Calculated properties

| Crystal | Symmetry | Functional | Remark | Energy of mixing from Ag3PS4 and Ag3PTe4 in the Pmn21 structure [meV/atom] |
|---|---|---|---|---|
| Ag3PTe2S2 | Pc | PBEsol | doubtful: the cell and its end members may not have kept one structure | 21.44 |